DFT results

formula & symmetry & system & measured & method & remark & calculated energy band gap [eV] \\
\hline
Pd7Au2 & P-31m & - & - & HSE06 & - & 0.00 \\
LiBGeS4 & I-4 & 100% unlike-species pairs, I-4 ordering & - & r²SCANh & - & 3.62 \\
VSe2 & P6_3mc & - & - & HSE06+D3(BJ) & doubtful & 0.32 \\
RbCuWO4 & I-4 & (001)-plane biaxial strain: +1.5% & - & DD-r²SCANH & - & 4.26 \\
SrVF6 & R-3m & - & - & HSE06 & - & 3.23 \\
D019 Fe3Ga & P63/mmc & +1.5% biaxial strain in the (0001) plane & - & AM05 & - & 0.00 \\
Xe & P6_3/mmc & 6 GPa & Xe (solid) at ambient pressure: band gap = 9.3 eV (direct) & HSE06+D3 & - & 7.70 \\
KV2S2O & P4/mmm & +1.6% biaxial strain in the (001) plane, other dimensions held & - & r²SCAN & - & 0.00 \\